Calculated properties

HSE06 predicts that Rb2SrCaAsP (Pm) (+1.5% uniaxial strain along [100]) has an average electron effective mass of 0.24 m_0. r²SCAN gives CaB6 (Pm-3m) (on the lattice of BaB6) an average nearest-neighbor distance ⟨dNN⟩ of 1.941 Å and an avg. NN distance at the Ca site (24 neighbors) of 3.141 Å. CHGNet 0.3.0 (machine-learned potential) predicts that ReMgF6 (R-3) (at 10 GPa) has an average volume per atom of 11 A^3/atom. HSE06 predicts that Al3GaMg2O8 (R3m) (+2.4% biaxial strain in the (10-10) plane, other dimensions held) has a calculated smallest direct gap of 4.925 eV, a direction-averaged hole mass mh (harmonic mean) of 1.521 m_0, a strain energy of 15.00 meV/atom and an average in-plane stress (σxx + σyy)/2 (tensile > 0) of 10.24 GPa. SevenNet-0 (machine-learned potential) predicts that Ni3Nb (P6_3/mmc) has a G_Hill of 46.57 GPa, an aggregate Young's modulus Y (VRH) of 130.9 GPa, an energy relative to the P21/m phase of -18.78 meV/atom, a Poisson's ratio (Voigt–Reuss–Hill average) of 0.406, a longitudinal wave velocity of the polycrystalline aggregate of 5.683 km s⁻¹ and a S-wave velocity of the polycrystalline material of 2.266 km s⁻¹. RPA@r2SCAN gives SnCdSe (R3m) (remark: doubtful: it includes the strain energy of another functional's geometry) an E_f of 0.0 eV/atom. HISS gives CuAgCo2 (P4mm) a density of states within about 0.2 eV of the Fermi energy of 0.200 states/eV per atom, a spin polarisation near the Fermi level of -0.77 % and a maximum local spin moment of 2.292 μB. HSE06 predicts that Sr2CuNi3P4 (P-4m2) has a calculated bandgap energy of 0.0 eV.